CrVB (space group Pnma) by r²SCAN -> Drude plasma frequency 3.36 eV, rms Fermi velocity ⟨v_F²⟩^(1/2) 3.16 ×10⁵ m/s, ρ<sub>0λ</sub> product 14.6 ×10⁻¹⁶ Ω m², ħω_p,min 2.88 eV, Drude plasma energy (maximum over directions) 3.58 eV, ρ<sub>0λ</sub> along the best axis 13.2 ×10⁻¹⁶ Ω m²
C12H10O2PbS2 (space group P21/c) by r²SCAN+rVV10 -> modulus of rigidity 11.2 GPa, Young's modulus 29.5 GPa, ν 0.32, calculated density 2.65 g cm⁻³, inverse volume compressibility 23.4 GPa, A^U 2.6
Rb2PtI5 (space group Cmmm) by r²SCAN+rVV10 -> n(Rb 4p) per atom summed over filled states 6.0, occupied Rb 4p band center relative to the Fermi level -11.44 eV, n(Pt 5d) per atom summed over filled states 8.7, occupied Pt 5d band center relative to the Fermi level -3.73 eV, n(I 5p) per atom summed over filled states 5.4, occupied I 5p band center relative to the Fermi level -2.68 eV
Y6C2PTe3 (space group C2/m) by r²SCAN -> real part ε<sub>1</sub> of the complex permittivity for 633 nm light 12, imaginary part of the dielectric constant at a wavelength of 633 nm 8.3
dizirconium silicide (Zr<sub>2</sub>Si) (space group P-62m) by r²SCAN -> n(Zr 4d) per atom summed over filled states 3.1, occupied Zr 4d band center relative to the Fermi level -1.50 eV, n(Si 3p) per atom summed over filled states 3.1, occupied Si 3p band center relative to the Fermi level -2.53 eV
C<sub>8</sub>H<sub>9</sub>Cl<sub>2</sub>NO<sub>4</sub> (space group P-1) by r²SCAN+rVV10 -> avg. Bader vol. (C) 7.9 Å³, avg. Bader vol. (H) 4.8 Å³, avg. Bader vol. (O) 16.3 Å³, avg. Bader vol. (N) 12.7 Å³, avg. Bader vol. (Cl) 28.5 Å³
Sn<sub>3</sub>Fe<sub>2</sub>Mn (space group Cmmm) by r²SCAN -> unscreened intraband plasma energy 4.38 eV, lowest of the three principal unscreened plasma energies 4.04 eV, lowest plasmon energy ħω_pl 15.52 eV, plasmonic FOM (−Re ε/Im ε) at 633 nm 0.08, solar absorptance of an opaque sample 42 %, T<sub>lum</sub> (film thickness 10 nm) 28 %
Nd3CuGeS7 (space group P63) by r²SCAN shifted to the HSE06 gap (remark: 4f levels left out) -> optical absorption edge at 1 μm⁻¹ (direct transitions only) 3.04 eV, calculated excess of the optical onset over the energy gap 0.45 eV, optical absorption edge at 10 μm⁻¹ (direct transitions only) 3.41 eV, direct optical absorption coefficient α at λ = 589 nm 0.00 per μm, ideal PCE at 0.5 μm absorber thickness (direct transitions only) 4.0 %